Computed values

At the Boltzmann transport at a constant relaxation time (r²SCAN's bands fitted to HSE06's, with spin-orbit coupling) level, MgSb2Te4 in No. 166 (temperature: 900, bands: hse06, doping: 20) shows a Seebeck coefficient with 10²⁰ electrons per cm³ at 900 K from the bands alone of -247 μV/K, a conductivity mass with 10²⁰ electrons per cm³ at 900 K of 0.39 mₑ, a complexity factor with 10²⁰ electrons per cm³ at 900 K of 4.2, a peak power factor with electrons at 900 K for 10 fs of 84.9 μW/(cm K²), a peak power factor with electrons at 900 K for 10 fs along the best axis of 88.1 μW/(cm K²) and a ratio of the best axis's peak power factor with electrons at 900 K to the worst axis's at that doping of 1.0.